Computed values

| formula | space group | system | method | remark | result |
|---|---|---|---|---|---|
| trigonal Ni₂Ga₃ | P-3m1, #164 | - | r2SCAN + spin-orbit coupling | not checked against measurements | ballistic conductance per area (across the (0001) plane) 0.461 ×10¹⁵ S/m²; ballistic conductance per area (across the (10-10) plane) 0.608 ×10¹⁵ S/m²; ballistic conductance per area (across the (11-20) plane) 0.597 ×10¹⁵ S/m²; ballistic conductance per area (across the (10-11) plane) 0.577 ×10¹⁵ S/m²; ballistic conductance per area (mean over all planes) 0.564 ×10¹⁵ S/m² |
| orthorhombic IrGe | Pnma, #62 | r2SCAN-optimized geometry with lattice parameters b < a < c | PBEsol | - | ballistic conductance per area (across the (001) plane) 0.659 ×10¹⁵ S/m²; ballistic conductance per area (across the (100) plane) 0.504 ×10¹⁵ S/m²; ballistic conductance per area (across the (010) plane) 0.813 ×10¹⁵ S/m²; ballistic conductance per area (across the (110) plane) 0.761 ×10¹⁵ S/m²; ballistic conductance per area (across the (101) plane) 0.542 ×10¹⁵ S/m²; ballistic conductance per area (across the (011) plane) 0.810 ×10¹⁵ S/m² |
| a single Ru adatom on Rh(110) | - | - | PBEsol | the same calculation in r2SCAN+rVV10 missed its lab check on barriers; functionals disagree on its spin | hopping diffusion barrier in the easiest direction 0.539 eV; hopping diffusion barrier in the second easiest direction 1.778 eV; barrier for exchange with a surface atom 0.709 eV |
| cubic C | Fd-3m, #227 | relaxed (111)[11-2] shear, constant hydrostatic P = 4 GPa, stress and strain measured from the pressurized state | r2SCAN | - | distance between the C-C neighbours that the load stretches most (at 17.5% shear strain) 1.606 Å; distance between the C-C neighbours that the load stretches most (at 21% shear strain) 1.621 Å; distance between the C-C neighbours that the load stretches most (at 24.5% shear strain) 1.637 Å; distance between the C-C neighbours that the load stretches most (at 28% shear strain) 1.651 Å; distance between the C-C neighbours that the load stretches most (at 31.5% shear strain) 1.680 Å; distance between the C-C neighbours that the load stretches most (at 33.2% shear strain) 1.713 Å |
| clean, unfunctionalized surface of amorphous HfO₂ | - | reaction MoOCl4 → MoOCl3* + Cl*, cell footprint 1.19 nm² | ωB97M-V//r2SCAN+rVV10 | not checked against measurements; one patch of a glass that a learned potential made; other bonds change too | reaction energy (from the separated reactants to the adsorbed products) -3.77 eV |
| transition state of the gas-phase abstraction Ru(C2H5)Cp(CO)2 + CH3 → Ru(CH3CH)Cp(CO)2 + CH4 | - | doublet pathway | ωB97X-D3(BJ) | - | magnitude of the imaginary frequency 1618 cm-1; total Hirshfeld charge on the first reactant's atoms 0.05 e; net spin population on the first reactant's atoms 0.48 |
| a-SiO₂ with an OH site density of 4.1 sites/nm² | - | reaction O-H* + Ru(C6H6)(chd) → O-Ru(C6H6)(chd·H)* (Ru(C6H6)(chd) = (benzene)(1,3-cyclohexadiene)ruthenium) at a full inhibitor layer of bis(dimethylamino)dimethylsilane (bound by SiMe2(NMe2)2 + H* → SiC4H12N* + C2H7N; 2.1 per nm²), cell footprint 1.45 nm², gas pressure set to 10 Pa | transition-state theory on HSE06-D3(BJ)//r2SCAN+rVV10 | not checked against measurements; one patch of a glass that a learned potential made; the product can fall back, so it assumes a further step that takes 1 s; the slab has a lower form; with estimated vibrations | log10 of the net rate per site in s⁻¹, ignoring competing reactions (150 °C) -26.0; log10 of the net rate per site in s⁻¹, ignoring competing reactions (250 °C) -24.0; log10 of the net rate per site in s⁻¹, ignoring competing reactions (350 °C) -22.6 |
| amorphous InGaZnO4 (cooled at 3 K/ps) | - | Ga atom (bonded to 4 O at 1.79 to 1.89 Å), defect-free, quenched sample 3 | LAK on r2SCAN geometries | such values missed their lab check; a learned potential made the glass | quadrupole coupling C_Q of ⁷¹Ga -21.0 MHz |
| amorphous InZnO_x (In/Zn = 1/3) | - | In atom (bonded to 5 O; 3.84 Å from the defect) at an O vacancy (charge 0; the missing O was bonded to 2 In and 2 Zn; nearest metals In at 1.7 Å, Zn at 2.3 Å, In at 2.5 Å, Zn at 2.6 Å and Zn at 3.1 Å) | HSE06 on r2SCAN geometries | such values missed their lab check, which had only other elements; a learned potential made the glass; it may ionize in a larger cell; includes a lasting rearrangement of the glass | quadrupole coupling C_Q of ¹¹⁵In 243 MHz |
| 7 at.% F-doped silica glass (SiOF) modeled as Si₃₆F₈O₆₈ | - | one HF molecule, guest in the most stable position of one cell, its centre 2.54 Å from the nearest atom of the empty glass, nearest guest–host pair H–F at 1.69 Å | r2SCAN+rVV10 | not checked against measurements; the glass is a bond-switching model | solution energy (from the free gas, negative if bound) -0.48 eV; zero-point correction to the solution energy 0.07 eV |
| Sc-substituted GaN in the layered hexagonal phase, kept flat, with Sc at 25% cation-site occupancy | - | -3% biaxial strain relative to the wurtzite phase's (0001) plane, one Ga₃₆Sc₁₂N₄₈ SQS cell | LDA | the same calculation in HSE06 missed its lab check | calculated band gap (counting any defect levels) 2.01 eV |
| perovskite-phase SrTiO₃ with Zr occupying 1 of the Ti sites in 8 formula units | - | stress-free, space group R3, pseudocubic axes a ≤ b ≤ c, single domain at 0 K and fixed strain | PBEsol | the same calculation in r2SCAN+rVV10 missed its lab check; the cell is polar, so this may be a frozen ferroelectric's response; omits the quantum motion that keeps real SrTiO3 non-polar | mean static permittivity 87.6; static permittivity along a 87.6; static permittivity along b 87.6; static permittivity along c 87.6 |
| polar Pca2₁ Hf₀.₅Zr₀.₅O₂ containing La on 6.25% of cation sites together with compensating O-site vacancies on 1.56% of O sites | - | (001) growth plane, -1% biaxial strain, disorder represented by a single quasi-random Hf₁₅Zr₁₅La₂O₆₃ supercell | PBEsol | not checked against measurements | mean static permittivity (at fixed strain) 24.4; static permittivity normal to the film (at fixed strain) 26.3; mean optical permittivity 5.30; static permittivity along the long axis a (at fixed strain) 21.4; static permittivity along b (at fixed strain) 25.4; static permittivity along the polar axis c (at fixed strain) 26.3 |
| inward diffusion of B at the Si-terminated tetragonal MoSi2(112) surface | - | 1.2 B atoms/nm², from its most stable site on the surface to that up to 2.15 Å deep | rev-vdW-DF2 + harmonic transition-state theory | not checked against measurements | log10 of the rate constant in s⁻¹ (200 °C) 10.9; log10 of the rate constant in s⁻¹ (300 °C) 11.2; log10 of the rate constant in s⁻¹ (400 °C) 11.5 |
| chlorinated α-Al₂O₃(0001) (terminal Cl: 5.1 nm⁻², bridging OH: 5.1 nm⁻²) | - | etch step *AlCl + HCl(g) → *AlCl-Cl + H (on 1 Cl) (HCl splitting its H-Cl bond), computational cell spanning 1.37 nm² in the surface plane | r2SCAN+rVV10 | not checked against measurements | activation barrier (from the adsorbed state) 0.53 eV; transition-state energy (relative to the separated reactants) 0.35 eV; overall barrier (largest rise from any state to a later one) 0.53 eV |
| amorphous In-Zn oxide (In:Zn = 1:5) | - | In atom (with a share of the trapped electrons; neighbours O at 2.19, 2.22, 2.26 and 2.26 Å; nearest metal Zn at 2.78 Å; 1.53 Å from the defect) at an O vacancy (charge 0; the missing O was bonded to 3 In and 2 Zn; nearest metals In at 1.5 Å, Zn at 2.2 Å, Zn at 2.3 Å, In at 2.6 Å and In at 2.6 Å) | r2SCAN ΔSCF | not checked against measurements; a learned potential made the glass | core-level In 3d binding-energy shift (relative to its element's mean in the defect-free film) -0.49 eV |
| gaseous MoCp(NH2) | - | name: amido(cyclopentadienyl)molybdenum | r2SCAN-D4//ωB97X-D3(BJ) | not checked against measurements | vertical ionization energy 6.07 eV; adiabatic ionization energy 5.91 eV; vertical electron affinity 0.24 eV; adiabatic electron affinity 0.34 eV; anion vertical detachment energy 0.34 eV |
| sublimation 1/2 Sb2Cl10(s) → Cl5Sb(g) (SMILES [Cl][Sb-]1([Cl])([Cl])([Cl])[Cl+][Sb-]([Cl])([Cl])([Cl])([Cl])[Cl+]1) | - | molecular crystal in the P21/c structure, primitive cell of 4 formula units | PBE0-D4//rev-vdW-DF2 | the same calculation in rev-vdW-DF2 missed its lab check on differences between like compounds | static sublimation energy (no vibrations) 71.9 kJ/mol; sublimation enthalpy at 298 K 67.0 kJ/mol |
| Ti-O bond breaking by F⁻(aq) in TiO₂ modeled as a Ti(OH)₂F-OTi(OH)₃ cluster | - | 3 additional explicit water molecules, 1 M etchant, pathway in which the metal first binds the incoming group | ωB97M-V/SMD//B3LYP-D4 | this method missed its lab check; includes the metal's uptake of water; the metal may hold too few waters; forms with a further bridge, which can be much lower, were left out | Gibbs energy of the reactant complex relative to the separated reactants (25 °C) 1.1 kJ/mol; Gibbs energy of the first transition state relative to the separated reactants (Ti-F forms, 25 °C) 18.1 kJ/mol; Gibbs energy of the first intermediate relative to the separated reactants (with the bond whole and a new group other than water on the metal, 25 °C) -34.3 kJ/mol; Gibbs energy of the second transition state relative to the separated reactants (H transfer, 25 °C) 7.2 kJ/mol; Gibbs energy of the second intermediate relative to the separated reactants (with the bond whole and a new group other than water on the metal, 25 °C) -10.5 kJ/mol; Gibbs energy of the third transition state relative to the separated reactants (Ti-O breaks, 25 °C) 11.9 kJ/mol |
| (30-35) TB in TaN (WC structure) | - | - | r2SCAN | a lower structure may exist | shortest N-N distance 2.55 Å; shortest N-Ta distance 2.00 Å; shortest Ta-Ta distance 2.76 Å |
| extra zinc atom in fluorosilicate glass (SiOF) with F content of 7% | - | mean of per-cell minimum-energy sites | HSE06 on r2SCAN geometries | not checked against measurements; the glass is a bond-switching model | transition level above valence band (+2/+1) 3.24 eV; transition level above valence band (+1/0) 3.27 eV |
| w-AlN | - | interstitial H atom, spin magnetic moments of 0 and 1 μB in charge states +1 and 0, respectively, metastable in charge state 0 | DD-r2SCAN | one charge is never the lowest (negative U); such values missed their lab check | relaxation energy (charge +1, from the geometry of charge 0) 1.97 eV; Huang Rhys factor (charge +1, from the geometry of charge 0) 34; effective phonon energy (charge +1, along the +1/0 configuration coordinate) 55 meV; effective phonon energy (charge 0, along the +1/0 configuration coordinate) 41 meV; emission width at 0 K (hole capture at charge 0) 0.73 eV |
| MnP-type NiSi(010) carrying a lone H adsorbate in every surface cell | - | surface area per cell: 114 Å² | r2SCAN | not checked against measurements | fraction of reflected electrons that keep their in-plane wavevector 0.73; fraction of electrons reflected into another band 0.36 |
| amorphous In-Ga-Zn oxide (In:Ga:Zn = 1:1:2) | - | In atom (bonded to 5 O; 2.87 Å from the defect) at interstitial H (charge -1; as H on metal; nearest metals Zn at 1.7 Å, Zn at 1.7 Å, Zn at 2.7 Å, In at 2.9 Å and Zn at 3.0 Å) | HSE06 on r2SCAN geometries | such values missed their lab check, which had only other elements; a learned potential made the glass; usually not the lowest form at this charge | quadrupole coupling C_Q of ¹¹⁵In -201 MHz |